DFT results

At the r²SCAN on HSE06 geometries level, a Ga-on-Al substitution paired with a H interstitial in θ-aluminium oxide (charge 0, spin 1/2, on the Al site with 4 O at a mean 1.77 Å, about C1 symmetry, nucleus: Ga with 4 O at 1.83 to 1.89 Å and 1 H at 1.97 Å, part of the defect, 1.97 Å from the atom with the most spin) (remark: this charge is never the stable one; the isotropic part lacks core polarization; in a test radical the isotropic part was over 25% off the all-electron value) shows a gallium-69 contact hyperfine constant of 39.1 MHz and a Ga-69 dipolar hyperfine constant A_dip (A∥ = A_iso + 2A_dip) of 20.3 MHz.
At the LAK on r²SCAN geometries level, an In atom (bonded to 6 O; to 5 O without the defect; 2.84 Å from the defect) at an O vacancy (charge +2; the missing O was bonded to 2 In and 2 Zn; nearest metals Zn at 2.2 Å, Zn at 2.2 Å, Ga at 2.7 Å, In at 2.8 Å and In at 2.9 Å) in amorphous indium gallium zinc oxide with an atomic ratio of In:Ga:Zn = 1:1:4 (remark: such values missed their lab check, which had only other elements; a learned potential made the glass) shows a ¹¹⁵In nuclear quadrupole coupling constant (C_Q) of 279 MHz.